Calculated properties

SnF2 (space group P41212) (+1% biaxial strain in the (110) plane) was studied in PBEsol0, where its calculated smallest direct gap equals 5.559 eV. zinc-blende GeC (space group F-43m) (+2.4% uniaxial strain along [111]) was studied in GW (G0W0 from PBE), where its calculated smallest direct gap equals 3.542 eV. Within PBE0@PBE, orthorhombic InGaAlP$_3$ (space group Imm2) (-1% isotropic strain within the (001) plane) is found to have a calculated smallest direct gap of 2.836 eV. Within HSE06@PBE, Pb2WMoO8 (space group I-4) (+3% biaxial strain in the (100) plane) (remark: doubtful: the step to a band edge, which was taken from another method's bands, may not hold here) is found to have a calculated smallest direct gap of 4.511 eV. Within DFT (LDA), a 2D sheet of AlNbAs$_2$Br$_2$ (biaxially strained in plane by -0.8%) is found to have a calculated smallest direct gap of 0.709 eV. Within DFT-PBE, tetragonal Sr$_2$TiSnO$_6$ (space group P4/m) is found to have a calculated smallest direct gap of 2.957 eV. Within GW (G0W0 from PBE), rock-salt KCl (space group Fm-3m) (at 2 GPa) is found to have a calculated smallest direct gap of 8.345 eV. Experimentally, KCl (rock-salt, Fm-3m) at ambient pressure has a band gap of 8.5 eV (approximate). β-tungsten disilicide was studied in DFT-HSE06, where its calculated smallest direct gap equals 1.165 eV.